First-principles data

tetragonal MoCo2Al (P4/mmm, No. 123) / PBEsol / density of states within about 0.4 eV of the Fermi level: 0.609 states/eV per atom
tetragonal Ag9Al2Sn (P4/mmm, No. 123), neutral Ag monovacancy (VAg) (site 2 of 4), supercell of 24 atoms / r²SCAN+SOC / density of states within about 0.4 eV of the Fermi level: 0.307 states/eV per atom
Ta2CSe2 (C2/m) / r2SCAN / density of states within about 0.4 eV of the Fermi level: 0.203 states/eV per atom
monoclinic La2Ni2Zn (C2/m, No. 12) / HSE12 / density of states within about 0.4 eV of the Fermi level: 0.482 states/eV per atom
trigonal TiMoSe2Te2 (P3m1, No. 156) / SCAN / density of states within about 0.4 eV of the Fermi level: 0.321 states/eV per atom
monoclinic ordered Sc2P0.5As0.5Bi (P2/m, No. 10), neutral Sc monovacancy (VSc) (next to 1 As, 3 Bi and 2 P), supercell of 32 atoms / PBEsol / density of states within about 0.4 eV of the Fermi level: 0.410 states/eV per atom
tetragonal Rh2PtIn (P4/mmm, No. 123) / r²SCAN+SOC / density of states within about 0.4 eV of the Fermi level: 0.844 states/eV per atom
tetragonal Yb2Pd2In (P4/mbm, No. 127), Pb replacing In (PbIn), sublattice concentration 1/6 / PBEsol (remark: doubtful) / density of states within about 0.4 eV of the Fermi level: 0.385 states/eV per atom
HfNb2P (Cmcm), Ti substituting for Hf, 1 in 6 / r2SCAN / density of states within about 0.4 eV of the Fermi level: 0.478 states/eV per atom
Ti2ZnSn (P4/mmm), neutral Ti vacancy, 32-atom cell / HSEsol / density of states within about 0.4 eV of the Fermi level: 0.540 states/eV per atom
LaMnIn5 (P4/mmm), neutral In vacancy (11-fold site), 28-atom cell / r2SCAN / density of states within about 0.4 eV of the Fermi level: 0.490 states/eV per atom / spin polarisation near the Fermi level: -13.60 % / net spin moment of the cell: 14.1 μB / largest spin moment on one atom: 4.015 μB
Cu6InGa (P-6m2), neutral In-on-Cu antisite (site 1 of 2), 24-atom cell / r²SCAN+SOC / density of states within about 0.4 eV of the Fermi level: 0.286 states/eV per atom